First-principles data

According to r²SCAN on r²SCAN+rVV10 geometries, a surface O atom (bonded to Ga, and to Zr of the adsorbate; 0.5 Å below the adsorbate-free surface's top heavy atom) beside the adsorbed product of the step O-Zr(NEtMe)3* + H2O → O-Zr(NEtMe)2(OH)* + HNEtMe (earlier: Zr(NEtMe)4 binds at O-H and loses NEtMe as HNEtMe) on amorphous InGaZnO4 with 6.9 OH per nm² (coverage 0.86 per nm²) (remark: one small patch, and a learned potential made the glass; the surface is metastable, as it has a lower form; the product may have lower forms) has a ground-state QTAIM charge of O of -1.25 e and a Bader atomic charge q(O) in the core-hole final state, hole charge counted of -0.75 e. At the transition-state theory on r²SCAN+rVV10 level, the reaction [C2H3O2]* + Hf(NEtMe)4 → NEtMe* + [C2H3O2]Hf(NEtMe)3 (Hf(NEtMe)4 = tetrakis(ethylmethylamido)hafnium) at a full inhibitor layer of acetic acid (bound by AcOH + OH* → C2H3O2* + H2O; 3.4 per nm²) on amorphous SiO2 with 4.1 OH/nm² (surface cell area 1.45 nm², p = 10 Pa) (remark: not checked against measurements; an unconfirmed saddle; one patch of a glass that a learned potential made; the slab has a lower form; with estimated vibrations) shows a common logarithm of the net per-site reaction rate in s⁻¹ at 150 °C, competition from other reactions ignored of -6.4, a common logarithm of the net per-site reaction rate in s⁻¹ at 250 °C, competition from other reactions ignored of -6.7 and a common logarithm of the net per-site reaction rate in s⁻¹ at 350 °C, competition from other reactions ignored of -6.9.